Calculated properties

N2TiZr in Cm by LAK => N(E) within ~0.4 eV of E_F 0.377 states/eV per atom